crystal, symmetry, method, lowest Γ-point phonon frequency excluding acoustic modes (imaginary reported as negative) [cm-1]
L12 ScIr3, Pm-3m, HSEsol, 129.9